Simulation summary

Formula; Space group; Functional; Remark; Lowest optical phonon at the zone centre (negative if imaginary) [cm⁻¹]
Al2SSe2; Imm2, No. 44; PET-OMAD-S+D3(BJ) (machine-learned potential); -; 71.63
Mn2Co3Al; Cmmm, No. 65; MACE-MPA-0 (machine-learned potential); -; 127.5
IrCo5Al6; Cmmm; PET-OMat-S (machine-learned potential); -; 128.5
IrNi5Zn4; P4/mmm; PET-OMat-S (machine-learned potential); -; 56.57
HfZrCSb; P-3m1; MACE-MPA-0 (machine-learned potential); -; 64.82
K2MgH3F; Immm, No. 71; PET-MAD-S 1.6 (machine-learned potential); -; 118.3
Nb5Te; Cmmm; PET-OMat-S (machine-learned potential); -; 54.41
Cs2BaSn2S4; C2/m, No. 12; PBEsol; -; 24.17
NiCuAl2; Fm-3m, No. 225; PBEsol; -; 142.1
Mn2Fe2Co; R3m, No. 160; PBEsol; -; 118.7
KRuTeO6; P312; SevenNet-0 (machine-learned potential); not the ground state; 89.13
Y2HfRh2; P4/mbm, No. 127; PBEsol; -; 54.11
BaPdAg2In4; R-3m, No. 166; PBEsol; -; 44.50
Sc3C; R-3m; MACE-MPA-0 (machine-learned potential); -; 61.58
Pd3Al; I4/mcm, No. 140; EAM (force field); doubtful; 116.8
In4Se3S; Pm, No. 6; MACE-MPA-0+D3(BJ) (machine-learned potential); -; 45.87